First-principles data

| Compound | Symmetry | Case | Functional | Remark | Surface energy γ [J/m^2] |
|---|---|---|---|---|---|
| WV7O16(100) slab | Fmmm, No. 69 | - | DFT (r2SCAN) | - | 0.75 |
| In6Ag10P7(201) slab | P-4m2, No. 115 | - | DFT (r2SCAN) | - | 0.77 |
| TiAl3-type Pd3Ta(111) slab | - | - | DFT (r2SCAN) | - | 2.24 |
| LiGeNbO5(102) slab | Pnma, No. 62 | alternate slab termination | r²SCAN+rVV10 | - | 1.17 |
| Al3Y3La3LiSe14(11-21) slab | P3, No. 143 | - | r²SCAN+rVV10 | - | 0.73 |
| MnLi2F4(100) slab | P4122, No. 91 | - | r²SCAN+U | - | 0.61 |
| Ni2Cu3Zn4Ga | P4/mmm | (111) surface, no spin | DFT (r2SCAN) | perhaps lowered by a distortion | 1.46 |
| ZnGe4Te5(01-12) slab | P3m1, No. 156 | - | DFT (r2SCAN) | - | 0.31 |
| Fe5Te4(111) slab | P4mm, No. 99 | - | DFT (r2SCAN) | - | 0.47 |
| CuP2(11-2) slab | P21/c, No. 14 | - | DFT (r2SCAN) | - | 0.76 |
| VMnTb2O8(100) slab | I-4m2, No. 119 | - | r²SCAN+rVV10 | - | 0.78 |
| Ho2O2(SO4) | C2/c | (310) surface | DFT (r2SCAN) | - | 0.76 |
| SbTeBr(001) slab | Pnma, No. 62 | - | r²SCAN+D4 | - | 0.24 |
| Ru3TaC(111) slab | Pm-3m, No. 221 | - | r²SCAN+rVV10 | - | 2.35 |
| Al2InF7(100) slab | Pmc21, No. 26 | - | DFT (r2SCAN) | - | 0.13 |
| V6Ni4Bi2Ag3NaO24(3-10) slab | P-1, No. 2 | - | r²SCAN+U | - | 0.59 |